First-principles data

Compound  Space group  System  Functional  Remark  Result
RuIrNiCu  Pmm2  -1.5% uniaxial strain along [100]  PBE  doubtful  axial stress under uniaxial loading (tensile positive) -5.644 GPa
CuAu-ordered In0.5Ga0.5P  -  -  PBE  -  lattice parameter a 4.042 angstrom; cell length c 5.765 angstrom; calculated density 4.346 g/cm³; mean NN distance 2.449 angstrom
SnWO5  Amm2  -  HSE03  -  calculated minimum direct energy gap 1.477 eV
Ag3CuCl2Br2  R-3m  at 4 GPa  PBE  -  cell volume per atom 20 Å³/atom
HfSiC2  R3m  +1% biaxial strain in the (0001) plane  PBE  -  calculated electronic band gap 1.3 eV
NaLaTi2O6  Amm2  -  PBEsol  doubtful  m_h* (harmonic average over directions) 1.216 m_0
ordered Ge0.2Si0.8C  R3m  +3% biaxial strain in the (0001) plane, other dimensions held  LDA  -  m_h* (harmonic average over directions) 0.548 m_0
Fe3AuNi8  Pmmm  -  SevenNet-l3i5 (machine-learned potential)  without LO-TO splitting  top zone-centre optical mode 276 cm^-1
YScN2  P4/mmm  +1.8% shear strain between [001] and [110]  MACE-MPA-0 (machine-learned potential)  -  E_strained − E_unstrained 2.002 meV per atom; shear stress σ_s 2.680 GPa
Sn5Si9  R3m  +1.2% uniaxial strain along [11-20]  PBE  -  DOS within ~0.4 eV of E_F 0.070 states/eV per atom; E_strained − E_unstrained 1.098 meV per atom; axial stress under uniaxial loading (tensile positive) 1.155 GPa
ordered GaSe0.5S0.5  -  ultrathin sheet, +2% uniaxial strain along a shortest lattice vector  PBE  -  E_strained − E_unstrained 2.311 meV per atom; uniaxial membrane stress (negative in compression) 1.327 N/m; m_h* (harmonic average over directions) 3.150 m_0
Li2CuTeS3I  Cm  -  PBE  -  minimum optical phonon frequency ω_min at the Γ point (imaginary modes negative) 59.90 cm^-1